{"compound": "TaI4", "space_group": "P4/mcc", "method": "PBEsol", "formation energy from the elements [eV atom⁻¹]": -0.58}
{"compound": "W2Ga3", "space_group": "P4/m", "method": "PET-OMat-S (machine-learned potential)", "elastic constant C11 [GPa]": 163.2, "elastic constant C12 [GPa]": 163.9, "elastic constant C13 [GPa]": 142.8, "elastic constant C33 [GPa]": 190.0, "elastic constant C44 [GPa]": 76.08}
{"compound": "GaInAlN3", "space_group": "C2/m", "method": "PBEsol", "remark": "without LO-TO splitting", "highest Γ-point phonon frequency [cm^-1]": 664}
{"compound": "CaAl2TiO6", "space_group": "R32", "method": "PBEsol", "formation energy from the elements [eV atom⁻¹]": -2.97}
{"compound": "InGa3N2As2", "space_group": "Pm", "method": "SevenNet-l3i5 (machine-learned potential)", "remark": "without LO-TO splitting", "highest Γ-point phonon frequency [cm^-1]": 400}
{"compound": "GaAl2B2As5", "space_group": "Imm2", "method": "LDA", "calculated band gap [eV]": 0.30}
{"compound": "BSbO4", "space_group": "I-4", "method": "SevenNet-0+D3(BJ) (machine-learned potential)", "VRH shear modulus G [GPa]": 20.90, "Young's modulus E in the Hill approximation [GPa]": 52.18, "elastic constant C11 [GPa]": 66.28, "elastic constant C12 [GPa]": 0.28, "elastic constant C13 [GPa]": 31.79, "elastic constant C33 [GPa]": 62.49}
{"compound": "KAuC2N2", "space_group": "R-3", "method": "HSE06@PBE", "calculated direct band gap [eV]": 3.338}
{"compound": "CdCl2-type NiCl2", "space_group": "R-3m", "system": "-1.5% biaxial strain in the (0001) plane", "method": "r²SCAN", "magnetization M [Bohr magnetons per atom]": 0.67}
{"compound": "ZrSiO4", "space_group": "P2", "observed": "ZrSiO4 (metamict zircon): transverse speed of sound 4.086 km/s (298 K, metamict, Hill average of single-crystal constants, ultrasonic pulse); ZrSiO4 (phase not stated): Young's modulus 195 GPa (298 K); ZrSiO4 (zircon, I41/amd): shear modulus 109 GPa (single crystal, 298 K, isotropic average, nonmetamict), Poisson's ratio 0.25 (298 K); ZrSiO4 (zircon, metamict): longitudinal speed of sound 8.308 km/s (single crystal, 298 K, metamict (radiation-damaged), Hill average from single-crystal elastic constants, ultrasonic pulse)", "method": "PBEsol", "VRH shear modulus G [GPa]": 11.94, "Young's modulus E in the Hill approximation [GPa]": 32.41, "Poisson's ratio νH in the Hill approximation": 0.358, "vL (polycrystal) [km s⁻¹]": 4.078, "S-wave velocity of the polycrystalline material [km s⁻¹]": 1.920}
{"compound": "rhombohedral NaAsF6", "method": "GW (G0W0@PBE)", "calculated direct band gap [eV]": 10.53}
{"compound": "Ga4AlBN6", "space_group": "P3m1", "method": "PET-OMat-S (machine-learned potential)", "elastic constant C11 [GPa]": 200.0, "elastic constant C12 [GPa]": 248.4, "elastic constant C13 [GPa]": 93.55, "elastic constant C33 [GPa]": 409.8, "elastic constant C44 [GPa]": 86.43}
{"compound": "antifluorite Rb2S", "space_group": "Fm-3m", "method": "HSE06", "calculated band gap [eV]": 2.81}
{"compound": "Mg3ZnO4", "space_group": "Cmmm", "system": "uniaxially strained by -2.4% along [010]", "method": "WC", "calculated direct band gap [eV]": 3.146}
{"compound": "TaNbAl6", "space_group": "C2", "method": "PBEsol", "cell volume per atom [Å³/atom]": 15.6}
{"compound": "In2NAs", "space_group": "R3m", "system": "-3% biaxial strain parallel to (0001)", "method": "PBE", "cell volume per atom [Å³/atom]": 21.4}
{"compound": "NiAuPb4", "space_group": "I422", "method": "MACE-MPA-0 (machine-learned potential)", "cell volume per atom [Å³/atom]": 24.6}
{"compound": "Y3Sc4GaN8", "space_group": "Pmmm", "system": "uniaxially strained by +2% along [100]", "method": "HSE06+D3(BJ)-ATM", "calculated direct band gap [eV]": 1.115}
{"compound": "Ta2HfN3", "space_group": "P-6m2", "method": "PET-OMat-S (machine-learned potential)", "formation energy from the elements [eV atom⁻¹]": -1.08}
{"compound": "VHfTaC3", "space_group": "P3m1", "method": "PET-OMAD-S (machine-learned potential)", "K0 [GPa]": 276}
{"compound": "CdMn2ZnTe4", "space_group": "R3m", "system": "uniaxially strained by +0.8% along [11-20]", "method": "PW91", "orientationally averaged effective hole mass (harmonic average) [m_e]": 0.204, "maximum atom-resolved spin moment [μB]": 4.716}
{"compound": "Pt5TlSi", "space_group": "P4/mmm", "method": "PBE", "DOS near EF (about ±0.2 eV) [states/eV per atom]": 0.455}
{"compound": "GaAlPSb", "space_group": "Pmm2", "system": "fixed GaAlAsSb cell", "method": "PET-OMat-S (machine-learned potential)", "K0 [GPa]": 44}
{"compound": "Au3Cu3Sn2", "space_group": "Amm2", "system": "uniaxially strained by -4.5% along [010]", "method": "r²SCAN", "DOS near EF (about ±0.2 eV) [states/eV per atom]": 0.257, "ΔE vs. the undeformed cell [meV atom⁻¹]": 5.000, "uniaxial stress (tension positive) [GPa]": -2.373}
{"compound": "As3Se2S", "space_group": "P-3m1", "system": "under an applied pressure of 5 GPa", "method": "PBE+D3(BJ)", "DOS near EF (about ±0.2 eV) [states/eV per atom]": 0.479}
{"compound": "Sr2MgB2O6", "space_group": "C2/m", "system": "-0.75% biaxial strain parallel to (010)", "method": "PBE", "ΔE vs. the undeformed cell [meV atom⁻¹]": 1.027, "average in-plane stress (tensile positive) [GPa]": -1.552}
{"compound": "Sr3TiMoO7", "space_group": "I4mm", "system": "+1% biaxial strain parallel to (100)", "method": "PBE", "cell volume per atom [Å³/atom]": 13.6}
{"compound": "Lu2GaAlS5O", "space_group": "Cm", "method": "r²SCAN", "calculated band gap [eV]": 1.38}
{"compound": "Mo3SnS8", "space_group": "P-6m2", "method": "GFN1-xTB (tight binding)", "remark": "doubtful: it relaxed to a cell whose proportions differ from the given one's by over 8%", "lowest zone-center optical phonon frequency (negative if imaginary) [cm^-1]": 11.67}
{"compound": "β-K2Hg3Ge2S8", "system": "uniaxially strained by -1.5% along [100]", "method": "HSE06@PBE", "calculated direct band gap [eV]": 3.026}
{"compound": "SnPb5C4Ge2", "space_group": "P3m1", "system": "under an applied pressure of 1 GPa", "method": "PBEsol", "dilatation ΔV/V [%]": -1.544}
{"compound": "AgMnO2", "space_group": "P63/mmc", "method": "PBE", "lowest zone-center optical phonon frequency (negative if imaginary) [cm^-1]": 40.01}